Computed values

Sn2Cu4SeSTe4 (Cm, #8) by PET-OMAD-S (machine-learned potential) => heat of formation -0.1 eV per atom
Nb4Ti (I4/m, #87), pressurized to 6 GPa by DFT (PBEsol) => cell volume per atom 17 Å³ per atom
InScTe3 (Cmc21, #36), -3% strain applied along the [100] axis by HSE06+D3 => d_max from Te to its first coordination shell 2.976 Å, average transverse strain 0.767 %
BaCo2Si (P63/mmc) by DFT (r2SCAN) (remark: doubtful) => cell volume per atom 21 Å³ per atom
NiSi2P3 (Imm2), -3% uniaxial strain along [001] by PBEsol+DMFT => theoretical electronic band gap 0.0 eV
Rh2CrCa (P4/mmm, #123), pressurized to 3 GPa by DFT (PBEsol) => cell volume per atom 15 Å³ per atom
Ti2ZrNbO8 (P422, #89) by DFT (r2SCAN) (remark: doubtful: the gap is so narrow that the bands may be inverted) => average electron effective mass 2.77 m₀
MgZnAsO4F (C2/c, #15) by DFT (r2SCAN) => average electron effective mass 0.37 m₀
TiRuBi2O6 (C2/m, #12) by DFT (PBEsol) => average DOS within approximately ±0.2 eV of the Fermi level 0.387 states/eV per atom
AgBC4PN3 (R3m), +2.4% uniaxial strain along [11-20] by r2SCAN+D3(BJ) (remark: doubtful) => hole conductivity effective mass (directional harmonic mean) 2.315 m₀
LaCoNiGa5 (C2/c) by hybrid DFT (HSE06) (remark: doubtful: it includes the strain energy of another functional's geometry) => heat of formation -0.5 eV per atom
Zn3STe2 (P3m1), +1% uniaxial strain along [1-100] by HSEsol => theoretical electronic band gap 1.1 eV
BeSiSb2 (Amm2, #38) by MS1 => cell volume per atom 25 Å³ per atom
Cs2H2Te (C2/c, #15), +2% biaxial strain parallel to (010) by PET-OMAD-S (machine-learned potential) => cell volume per atom 34 Å³ per atom
Pd3Ni4Co (Cmmm, #65) by DFT (LDA) => cell volume per atom 12 Å³ per atom
AlAu5Mn (P4/mmm, #123) by SevenNet-l3i5 (machine-learned potential) => cell volume per atom 18 Å³ per atom